First-principles data

PET-MAD-S 1.6 (machine-learned potential) run on SbY₂ (space group I4/mmm, No. 139), Si_Sb, 1 out of 10 finished: ΔE_sub = 1.0 eV
HSE06 run on (101̄1)-oriented Au₃MgPd₃ surface (space group P6₃/m, No. 176), d_slab = 7.6 Å finished: electronic density of states near the Fermi level (within about 0.2 eV) = 0.216 states/eV per atom
HSE06 run on InMnF3 (space group Ama2), (100) surface, 6.1 Å film (remark: not the ground state) finished: electron affinity (EA) = 2.2 eV
HSE06 run on Au3In2Sn, (010) film, about 8 Å thick (on the ordered crystal's own axes), with Ag for the outermost In (remark: doubtful) finished: electronic density of states near the Fermi level (within about 0.2 eV) = 0.257 states/eV per atom
PBEsol run on Pb₆SnTe₇ (space group R3̄, No. 148), P_Te (next to 5 Pb and 1 Sn), 1 out of 14 finished: computed widest band gap in the vicinity of the Fermi level = 0.366 eV, computed E_LUMO − E_HOMO = 0.000 eV
HSE06 run on MgPbSe2 (space group C2/m), S substituting for Se (next to 3 Mg and 3 Pb), 1 in 16 finished: computed widest band gap in the vicinity of the Fermi level = 1.274 eV, computed E_LUMO − E_HOMO = 1.274 eV
HSE06 run on (1 0 0)-oriented AgBaNaSe₄Sn surface (space group I4̄, No. 82), d_slab = 3.7 Å finished: surface energy σ = 0.2 J/m^2
r2SCAN run on Pt₈Zn₃ (space group C2/m, No. 12) finished: V/N = 15 Å3/atom
r2SCAN run on (101̄0)-oriented AlAs₃Ga₅N₃ surface (space group P31m, No. 157), d_slab = 16.0 Å finished: nearest-neighbor distance averaged over all atoms = 2.058 Å, z_max − z_min of the slab's atomic positions = 15.50 Å, shortest interatomic distance = 1.868 Å
HSE06 run on rock-salt TaC (space group Fm-3m), Mg substituting for Ta, 1 in 16 (remark: doubtful) finished: ΔE_sub = 2.0 eV
HSE06+D3(BJ) run on Ga₆SSeTe₄ (space group Cm, No. 8), 2D slab, 1 ML finished: computed E_gap = 2.3 eV
r2SCAN run on Ca3La5 (space group P4/mmm) finished: length of lattice vector a = 3.796 Å, unit cell dimension c = 21.92 Å
LDA run on InSbSe₃ (space group Cmc2₁, No. 36) (remark: doubtful: the gap is so narrow that the bands may be inverted) finished: m_e* = 0.23 m0
PBEsol run on CmO₂ (space group Fm3̄m, No. 225) finished: magnetic moment = 2.0 μ_B/atom
r2SCAN run on AuCu₆Sn₅ (space group P6̄m2, No. 187), Mn_Cu (site 1 of 3), 1 out of 18 finished: electronic density of states near the Fermi level (within about 0.4 eV) = 0.365 states/eV per atom, degree of spin polarisation around E_F = -5.49 %, cell spin magnetic moment = 3.59 Bohr magnetons, largest on-site spin moment = 3.616 Bohr magnetons
PBEsol run on Ba₃CaSn₄Zn₄ (space group C2/m, No. 12) finished: avg. distance from Ca to its 14 NNs = 3.631 Å, avg. distance from Ba to its 14 NNs = 3.729 Å
MACE-MPA-0+D3(BJ) (machine-learned potential) run on BrClH₄Hg₂N₂ (space group Pmm2, No. 25) finished: transverse elastic wave velocity in the polycrystal = 1.185 km s⁻¹, Debye temperature from elastic constants = 157.0 K
vdW-DF-C09 run on Ba₂IrLuO₆ (space group Fm3̄m, No. 225), Pt_Ir, 1 out of 4 (remark: doubtful: it includes the strain energy of another functional's geometry) finished: ΔE_sub = 0.8 eV
r2SCAN+SOC run on (0001)-oriented Au₂Mg₄Pd surface (space group R3̄m, No. 166), d_slab = 14.6 Å finished: electronic density of states near the Fermi level (within about 0.2 eV) = 0.345 states/eV per atom
r2SCAN+D4 run on BaO₃Sr₂ (space group Immm, No. 71) (remark: doubtful) finished: hole effective mass (harmonic mean over directions) = 0.950 m0
vdW-DF2 run on HSe₂Y (space group P2₁/m, No. 11), 2D slab, 2L finished: cleaving energy = 0.2 J/m^2
r2SCAN run on (0 0 1)-oriented Pd₅V₂ surface (space group C2/c, No. 15), d_slab = 10.4 Å finished: magnetic moment = 0.5 μ_B/atom
r2SCAN run on CsKSnZn (space group Ama2, No. 40) finished: m_e* = 0.77 m0
MACE-MPA-0 (machine-learned potential) run on (0 0 1)-oriented Cu₂Ge surface (space group P4/nmm, No. 129), d_slab = 11.9 Å finished: surface energy σ = 0.7 J/m^2
PBEsol run on CoLaP₂Pd, thin film exposing the (110) face, ~8 Å thick ({100} of the parent tetragonal lattice), outermost Co replaced by Fe finished: nearest-neighbor distance averaged over all atoms = 2.435 Å, vertical height h between the lowest and highest atoms = 6.495 Å, minimum distance d_min from a substitution site to any atom in the rest of the slab = 2.222 Å
r2SCAN run on (1 1 0)-oriented HfNi₈ surface (space group I4/mmm, No. 139), d_slab = 10.7 Å finished: computed E_gap = 0.0 eV
PET-MAD-S 1.6 (machine-learned potential) run on (1 0 0)-oriented Br₄Cs₂Mg surface (space group I4/mmm, No. 139), d_slab = 13.4 Å finished: surface energy σ = 0.2 J/m^2
TASK run on B₂O₆PtSr (space group R3̄, No. 148), Ge_B, x_Ge = 25% finished: cell spin magnetic moment = 0.998 Bohr magnetons, largest on-site spin moment = 0.432 Bohr magnetons
r2SCAN+SOC run on C₅TaTi₅ (space group P1̄, No. 2) finished: electronic density of states near the Fermi level (within about 0.4 eV) = 0.347 states/eV per atom
vdW-DF2 run on Pd2Ni3 (space group R-3m), (10-11) surface, 6.8 Å film finished: electron work function = 5.3 eV
r2SCAN+SOC run on Ag₂PtSr₅ (space group C2/c, No. 15), Cd_Ag, x_Cd = 12.5% finished: electronic density of states near the Fermi level (within about 0.4 eV) = 0.590 states/eV per atom
r2SCAN run on Fe₁₅Ni (space group Pm3̄m, No. 221), neutral v_Fe (site 1 of 4), 32-site supercell finished: average outward displacement of the defect's nearest neighbors = -0.126 Å, maximum host-atom displacement = 0.126 Å